Simulation summary

formula  space group  system  method  remark  result
GaAl3AsSb3  P3m1, trigonal  ε_[0001] = -1.2%, uniaxial  PET-OMAD-S (machine-learned potential)  without LO-TO splitting  highest zone-center phonon frequency 346 cm⁻¹
Ga4InSb5  Imm2, orthorhombic  -  PBEsol  without LO-TO splitting  highest zone-center phonon frequency 215 cm⁻¹
PdTe2  Pnnm  on the lattice of NiTe2  PBEsol  -  density of states within about 0.2 eV of the Fermi level 0.509 states/eV per atom
Pb2AlTaO6  Fm-3m, cubic  P = 1.5 GPa  GAM  without LO-TO splitting  highest zone-center phonon frequency 774 cm⁻¹
MoWS6  P4cc  -  r²SCAN+rVV10  doubtful: it includes the strain energy of another functional's geometry  energy of mixing from WS3 and MoS3 in the P4/ncc structure -0.421 meV/atom
ZrMoC  P31m, trigonal  -  HSE12  -  calculated band gap 0.0 eV
W3VSe4Te4  Pmm2, orthorhombic  -  r²SCAN+rVV10  -  density of states within about 0.4 eV of the Fermi level 0.271 states/eV per atom
BaB2SiS6  P1, triclinic  -  HSE06  doubtful: it includes the strain energy of another functional's geometry  formation energy -1.0 eV per atom
ZnCrF6  R-3, rhombohedral  ε_[0001] = -2.4%, uniaxial  PBEsol+U  -  largest spin moment on one atom 1.989 μB
Ta2IrCo3  R-3m, rhombohedral  -  PET-OMat-S (machine-learned potential)  -  shear modulus (Hill average) 120.7 GPa; Young's modulus (Hill average) 310.8 GPa; elastic constant C11 419.7 GPa; elastic constant C12 158.0 GPa; elastic constant C13 168.7 GPa; elastic constant C33 372.7 GPa
LaPtSi  I41md, tetragonal  (001) plane strained biaxially by -0.5%  r²SCAN+SOC  -  volume 22 Å³ per atom
Si2GeSn  Pmm2  -  r2SCAN  -  volume 24 Å³ per atom
MoMgZn2  P4/mmm  -  r²SCAN+SOC  -  density of states within about 0.2 eV of the Fermi level 0.472 states/eV per atom; mean Fermi velocity 5.641 10⁵ m/s
Ge5Si2C  Cmm2, orthorhombic  -  HSE06  -  calculated band gap 0.0 eV
TlCu2InCl6  R-3  -  HSE06  -  lowest optical phonon at the zone centre (negative if imaginary) 33.14 cm⁻¹
Hf2ZrRh  P4/mmm  +0.8% uniaxial strain along [110]  HSEsol+SOC  -  volume 19 Å³ per atom
Ti2TaC3  P-3m1, trigonal  -  HSE06  -  formation energy -1.0 eV per atom
Sc4In2YN7  R3m, rhombohedral  -  PBEsol  -  long-wavelength refractive index (mean over directions) 3.140
MgScNi  I4mm  -  r2SCAN  -  resistivity at 300 K 17 μΩ cm
HfIrCuAl  F-43m, cubic  -  PBEsol  without LO-TO splitting  highest zone-center phonon frequency 261 cm⁻¹
AuCuGa2O4  P-6m2  at 4 GPa  r2SCAN  -  volume 11 Å³ per atom
VSiO2  R-3m, rhombohedral  -  SevenNet-l3i5 (machine-learned potential)  -  bulk modulus 341 GPa
Hf2Mn3Ir  R-3m, rhombohedral  (11-20) plane strained biaxially by -3%  PBEsol  not the ground state; doubtful; without LO-TO splitting  highest zone-center phonon frequency 347 cm⁻¹
Y2AgAuTe  P-6m2  -  PBEsol  -  formation energy -0.8 eV per atom